Simulation summary

formula & case & theory & remark & result \\
\hline
otherwise bare Si(001)-(2×1) with one Ga atom immediately beneath the site & reaction H* + H* → H2(g) (recombinative desorption) at the two atoms of one dimer (Si-H and Si-H), 2.36 nm² cell & RPBE//r2SCAN+rVV10 & not checked against measurements & reaction energy with products at infinite separation 1.63 eV; reaction energy ΔE before by-product desorption, products adsorbed 1.65 eV; E$_{des}$ (product) -0.02 eV \\
InGaZnO$_4$:Sn (R3m, 11.1% substitution on the Zn site, [Sn] = 1.4×10²¹ cm⁻³) & crystal with Ga and Zn in separate layers, periodic array of neutral dopants, at the undoped r2SCAN lattice, no spin-orbit coupling & TASK on r2SCAN geometries & not checked against measurements; one dopant per cell can't show mixed charge states & free-carrier-to-dopant ratio n$_{free}$/N$_{dop}$ (carriers in host bands) 0.00 \\